Computed values

LAK on r2SCAN geometries run on 3C-SiC:Sb (F-43m, 1.56% of Si sites, [Sb] = 7.6×10²⁰ cm⁻³), neutral dopants on a regular lattice, r2SCAN cell of the dopant-free crystal, SOC off (remark: the same calculation in HSE06 missed its lab check) finished: optical mass m_opt of the unperturbed host bands filled to the same electron concentration = 0.352 m_0, bare plasma frequency ω_p of the pristine host under rigid-band n-type doping to the same carrier density = 1.72 eV
r²SCAN run on P-4m2 phase of Si3Ge with tellurium substituted for 2.08% of its silicon atoms (7.5×10²⁰ dopants per cm³), ordered alloy, periodic array of neutral dopants, site beside 2 Si and 2 Ge, at the undoped r2SCAN lattice, site symmetry mm2, no spin-orbit coupling (remark: the same calculation in HSE06 missed its lab check; another form is close in energy, and other methods may prefer it; the sampled k-points may miss some valleys) finished: electron optical mass in the jellium-doped pure host at equal carrier density = 0.462 m_0, unscreened free-carrier plasma energy of the undoped crystal with as many electrons and a uniform neutralising background = 2.12 eV
TASK on r2SCAN+rVV10 geometries run on 2H-WS2 (P63/mmc) with As on 2.08% of the S sites (7.7×10²⁰ cm⁻³), bulk layered crystal, periodic array of neutral dopants, at the undoped r2SCAN+rVV10 lattice, no spin-orbit coupling (remark: the same calculation in HSE06 missed its lab check) finished: conductivity effective mass of the undoped host with the same number of holes in the rigid-band model = 0.760 m_0, unscreened plasma frequency ħω_p (rigid-band model of the undoped host, same hole density) = 1.18 eV
r²SCAN run on 4H polytype of SiC (P6₃mc) in which boron occupies 1.56% of the silicon sites (7.6×10²⁰ dopants per cm³), neutral impurity under periodic boundary conditions, hexagonal-layer site surrounded by 4 C, site-symmetry group 3m, cell held at the undoped r2SCAN lattice, without spin-orbit coupling (remark: the same calculation in HSE06 missed its lab check; another form is close in energy, and other methods may prefer it) finished: conductivity effective mass of the undoped host with the same number of holes in the rigid-band model = 1.10 m_0, unscreened plasma frequency ħω_p (rigid-band model of the undoped host, same hole density) = 0.972 eV
LAK on r2SCAN geometries run on 3C-SiC:P (F-43m, [P] = 1.8×10²¹ cm⁻³, 3.7% of Si sites), neutral dopants on a regular lattice, r2SCAN cell of the dopant-free crystal, SOC off (remark: the same calculation in HSE06 missed its lab check) finished: optical mass m_opt of the unperturbed host bands filled to the same electron concentration = 0.388 m_0, bare plasma frequency ω_p of the pristine host under rigid-band n-type doping to the same carrier density = 2.52 eV
r2SCAN on r2SCAN+rVV10 geometries run on 2H-stacked MoS2 (P63/mmc) in which phosphorus substitutes for 2.08% of the sulfur atoms (impurity density 7.7×10²⁰ cm⁻³), layered bulk crystal, periodic neutral dopants, pristine r2SCAN+rVV10 cell, no SOC (remark: the same calculation in HSE06 missed its lab check) finished: conductivity effective mass of the undoped host with the same number of holes in the rigid-band model = 0.858 m_0, unscreened plasma frequency ħω_p (rigid-band model of the undoped host, same hole density) = 1.11 eV
LAK on r2SCAN+rVV10 geometries run on 2H-stacked MoSe2 (P63/mmc) in which niobium substitutes for 4.17% of the molybdenum atoms (impurity density 6.7×10²⁰ cm⁻³), layered bulk crystal, periodic neutral dopants, pristine r2SCAN+rVV10 cell, no SOC (remark: the same calculation in HSE06 missed its lab check) finished: conductivity effective mass of the undoped host with the same number of holes in the rigid-band model = 0.992 m_0, unscreened plasma frequency ħω_p (rigid-band model of the undoped host, same hole density) = 0.967 eV
r²SCAN run on B-substituted SiGe (F-43m, 3.12% B occupancy on the Ge site, 7.3×10²⁰ cm⁻³), chemically ordered alloy, periodic neutral impurities, r2SCAN lattice of the undoped host, spin-orbit coupling neglected (remark: the same calculation in HSE06 missed its lab check) finished: conductivity effective mass of the undoped host with the same number of holes in the rigid-band model = 0.317 m_0, unscreened plasma frequency ħω_p (rigid-band model of the undoped host, same hole density) = 1.78 eV
HSE06 on r2SCAN+rVV10 geometries run on 2H-WS2 (P63/mmc) with Nb on 12.5% of the W sites (2.3×10²¹ cm⁻³), bulk layered crystal, periodic array of neutral dopants, at the undoped r2SCAN+rVV10 lattice, no spin-orbit coupling (remark: this method missed its lab check) finished: conductivity effective mass of the undoped host with the same number of holes in the rigid-band model = 0.779 m_0, unscreened plasma frequency ħω_p (rigid-band model of the undoped host, same hole density) = 2.02 eV
TASK on r2SCAN geometries run on Si3Ge (P-4m2) with Sb on 0.694% of the Si sites (2.5×10²⁰ cm⁻³), ordered alloy, periodic array of neutral dopants, site beside 2 Si and 2 Ge, at the undoped r2SCAN lattice, site symmetry mm2, no spin-orbit coupling (remark: the same calculation in HSE06 missed its lab check; another form is close in energy, and other methods may prefer it) finished: optical mass m_opt of the unperturbed host bands filled to the same electron concentration = 0.448 m_0, bare plasma frequency ω_p of the pristine host under rigid-band n-type doping to the same carrier density = 0.880 eV
LAK on r2SCAN geometries run on Fd-3m Si_(1−x)B_x with x = 0.463% (2.3×10²⁰ substitutional B atoms per cm³), neutral dopants on a regular lattice, r2SCAN cell of the dopant-free crystal, SOC off (remark: the same calculation in HSE06 missed its lab check) finished: conductivity effective mass of the undoped host with the same number of holes in the rigid-band model = 0.349 m_0, unscreened plasma frequency ħω_p (rigid-band model of the undoped host, same hole density) = 0.953 eV
HSE06 on r2SCAN geometries run on Fd-3m Si_(1−x)In_x with x = 1.56% (7.7×10²⁰ substitutional In atoms per cm³), neutral dopants on a regular lattice, r2SCAN cell of the dopant-free crystal, SOC off (remark: this method missed its lab check) finished: conductivity effective mass of the undoped host with the same number of holes in the rigid-band model = 0.370 m_0, unscreened plasma frequency ħω_p (rigid-band model of the undoped host, same hole density) = 1.70 eV
HSE06 on r2SCAN geometries run on silicon (space group Fd-3m) with a substitutional indium concentration of 1.5×10²¹ atoms/cm³ (3.12 at.%), neutral dopants on a regular lattice, r2SCAN cell of the dopant-free crystal, SOC off (remark: this method missed its lab check) finished: conductivity effective mass of the undoped host with the same number of holes in the rigid-band model = 0.394 m_0, unscreened plasma frequency ħω_p (rigid-band model of the undoped host, same hole density) = 2.33 eV
TASK on r2SCAN geometries run on F-43m phase of SiGe with B-for-Si substitution at 6.25% of the Si positions (doping level 1.5×10²¹ cm⁻³), chemically ordered alloy, periodic neutral impurities, r2SCAN lattice of the undoped host, spin-orbit coupling neglected (remark: the same calculation in HSE06 missed its lab check) finished: conductivity effective mass of the undoped host with the same number of holes in the rigid-band model = 0.321 m_0, unscreened plasma frequency ħω_p (rigid-band model of the undoped host, same hole density) = 2.51 eV
TASK on r2SCAN geometries run on P-doped Si3Ge (P-4m2, 6.25% of Ge sites substituted, 7.5×10²⁰ cm⁻³), chemically ordered alloy, periodic neutral impurities, r2SCAN lattice of the undoped host, spin-orbit coupling neglected (remark: the same calculation in HSE06 missed its lab check) finished: optical mass m_opt of the unperturbed host bands filled to the same electron concentration = 0.433 m_0, bare plasma frequency ω_p of the pristine host under rigid-band n-type doping to the same carrier density = 1.55 eV
TASK on r2SCAN+rVV10 geometries run on 2H-WSe2 (P63/mmc) with Nb on 3.12% of the W sites (5.0×10²⁰ cm⁻³), bulk layered crystal, periodic array of neutral dopants, at the undoped r2SCAN+rVV10 lattice, no spin-orbit coupling (remark: the same calculation in HSE06 missed its lab check; the sampled k-points may miss some valleys) finished: hole optical effective mass (undoped host, same hole concentration, jellium background) = 0.837 m_0, unscreened plasmon energy of the undoped host at matched hole density in a homogeneous neutralizing background = 0.911 eV